compound  symmetry  method  average Al nearest-neighbor distance [angstrom]
monoclinic Al6NP2As3  Cm, No. 8  r²SCAN  2.169
orthorhombic GaAlNP  Pmn21, No. 31  GGA-PBEsol  1.894